Computed values

| Compound | Space group | Functional | Remark | Result |
|---|---|---|---|---|
| Ca4Ga3Sn | Pmm2 | r2SCAN | - | interband imaginary permittivity ε″ at 0.5 eV 19; interband imaginary permittivity ε″ at 0.75 eV 14; interband imaginary permittivity ε″ at 1 eV 15; interband imaginary permittivity ε″ at 1.25 eV 20; interband imaginary permittivity ε″ at 1.5 eV 17; interband imaginary permittivity ε″ at 2 eV 17 |
| AcPtI | P-3m1 | r2SCAN+rVV10 shifted to the HSE06 gap | - | ordinary index no at 589 nm (E ⊥ c) 4.06; refractive index nc at 589 nm 2.68 |
| Ir2FeGa | P4/mmm | r2SCAN | - | magnetic moment at the Ir site 0.53 μB; magnetic moment at the Fe site 3.39 μB |
| Sc6BiAs2S3 | C2/m | r2SCAN | - | DOS at the Fermi level 0.39 per eV per atom |
| RbMg4Sb2As | P4/mmm | HSE06 | - | calculated bandgap 1.35 eV |
| FeAu2 | I4/mmm | r2SCAN | - | modulus of rigidity 32.0 GPa; modulus of elasticity 89.6 GPa; lateral contraction ratio ν 0.40; D_calc 15.6 g/cm^3; B 148 GPa; universal anisotropy index A^U 0.24 |
| FrCuThTe3 | Cmcm | r2SCAN+rVV10 | - | calculated bandgap 1.33 eV |
| MgNi5Sb | P4/mmm | r2SCAN | - | largest spin magnetic moment in an atom-centered sphere 0.35 μB |
| CaAuGa2Al | Imm2 | r2SCAN | - | enthalpy of formation -0.59 eV/atom |
| Rb2GaNp3O12 | C2/m | r2SCAN+U | - | per-atom electron population of the occupied Rb(4p) states 6.0; rubidium 4p band centre (filled states only, valence band top at zero) -9.41 eV; per-atom electron population of the occupied Ga(4s) states 0.5; gallium 4s band centre (filled states only, valence band top at zero) -6.98 eV; per-atom electron population of the occupied Ga(4p) states 0.7; gallium 4p band centre (filled states only, valence band top at zero) -4.01 eV |
| Sc4Pd2PtAu | R-3m | r2SCAN | - | unscreened Drude plasma energy 5.19 eV; minimum unscreened ħω_p over polarizations 5.13 eV; ħω of the lowest plasmon 11.72 eV; plasmonic figure of merit −ε′/ε″ at 633 nm 0.92; αs (opaque sample) 37 %; T_lum (film thickness 10 nm) 59 % |
| Pd3Si | C2/m | r2SCAN | - | single-crystal elastic constant C44 39.0 GPa; single-crystal elastic constant C55 67.9 GPa; single-crystal elastic constant C66 62.9 GPa; single-crystal elastic constant C15 1.1 GPa; single-crystal elastic constant C25 -11.4 GPa; single-crystal elastic constant C35 -4.6 GPa |
| GdWO4Cl | C2/m | r2SCAN | - | average net Bader charge per Gd atom 2.26 e; average net Bader charge per W atom 3.00 e; average net Bader charge per O atom -1.13 e; average net Bader charge per Cl atom -0.74 e |
| K3La2TbSe6 | C2/m | r2SCAN+rVV10 | - | nearest-neighbour Tb–Se distance 2.91 Å; nearest-neighbour La–Se distance 3.01 Å; nearest-neighbour K–Se distance 3.28 Å |
| NaSmCoWO6 | P2_1 | r2SCAN+U | 4f levels left out | E above hull 0.0 meV atom⁻¹; D_calc 7.24 g/cm^3; total magnetization excluding 4f moments 0.00 μB per formula unit |
| BaGeSe3 | P21/c | r2SCAN+rVV10 shifted to the HSE06 gap | - | calculated E_onset − Eg 0.22 eV; absorption threshold for vertical transitions at α = 10 μm⁻¹ 2.93 eV; coefficient of direct absorption for 589 nm light 0.00 per μm; ideal PCE at 0.5 μm absorber thickness (direct transitions only) 8.1 % |
| BP3N6 | P21/c | HSE06 | - | calculated bandgap 5.98 eV |
| LiTl2AgSe2 | Ibam | r2SCAN+rVV10 | - | V/N 24.3 Å3/atom |
| Zr2Ta4Zn3C3 | C2/c | r2SCAN | - | Fermi-level density of states g(EF) in the presence of SOC 0.45 per eV per atom; cohesive energy including spin-orbit coupling 6.30 eV/atom |
| Zr8Co2Zn | C2/m | r2SCAN | - | average net Bader charge per Zr atom 0.76 e; average net Bader charge per Co atom -2.20 e; average net Bader charge per Zn atom -1.71 e |
| Sn3Te2Se | P-3m1 | r2SCAN+rVV10 | - | 400–700 nm absorption cross section per volume of a sphere in water in the small-particle limit 8.2 μm²/μm³; 700–1350 nm absorption cross section per volume of a sphere in water in the small-particle limit 1.7 μm²/μm³ |
| NaMnBrCl2 | Cmcm | r2SCAN+U | - | hole mass along the a-axis 0.55 mₑ; hole effective mass along c 6.9 mₑ |
| RhSnS3 | P2_1/m | r2SCAN+rVV10 | metallic, and in good metals electrons carry most of the heat | B/G 1.93; longitudinal acoustic velocity 3.95 km s⁻¹; transverse speed of sound 2.19 km s⁻¹; average acoustic velocity 2.44 km s⁻¹; Debye temperature θD 268 K; κph,min 0.63 W m⁻¹ K⁻¹ |
| AmBS3 | Pna2_1 | r2SCAN | - | modulus of the Am atomic spin moment with SO coupling 5.74 μB; total spin moment M_spin with spin–orbit coupling (SOC) 5.84 μB per formula unit |
| ScPd2AuZn2 | P-3m1 | r2SCAN | - | K0 134 GPa |
| SnBiP2 | R-3m | r2SCAN | - | reflectivity (450 nm) 82 %; reflectivity (550 nm) 78 %; reflectivity (633 nm) 77 %; reflectivity (650 nm) 76 % |
| K3Nb3O6(BO3)2 | P31m | r2SCAN | - | conduction-band density-of-states effective mass 0.81 mₑ; effective density of states at the conduction band edge at 300 K 1.8e+19 cm^-3; splitting between the lowest and second-lowest conduction bands 0.32 eV; hole eff. mass 8.1 mₑ; density-of-states mass md* for holes 11 mₑ; 300 K effective density of valence-band states NV 9.7e+20 cm^-3 |
| ScTa2O6 | P321 | r2SCAN | - | ρλ along the worst axis 98.9 ×10⁻¹⁶ Ω m²; degree of spin polarization of the current 77 % |
| SrCa2GaO | P4/mmm | r2SCAN | - | real part of the relative permittivity at 633 nm 6.9; imaginary part of the dielectric function at 633 nm 8.0 |
| K3TlNp2Se6 | C2/m | r2SCAN+rVV10 | - | nearest-neighbour Np–Se distance 2.68 Å; nearest-neighbour K–Se distance 3.16 Å; nearest-neighbour Tl–Se distance 3.18 Å |
| CsNiInF6 | Imma | r2SCAN+U | - | conduction-band density-of-states effective mass 0.60 mₑ; effective density of states at the conduction band edge at 300 K 1.2e+19 cm^-3; spacing of the two lowest conduction bands in the spin channel of the CBM 1.14 eV; hole eff. mass 5.3 mₑ; density-of-states mass md* for holes 13 mₑ; 300 K effective density of valence-band states NV 1.1e+21 cm^-3 |
| KNpO2(NO3)3 | C2/c | r2SCAN | - | magnetisation μ0M 0.051 T |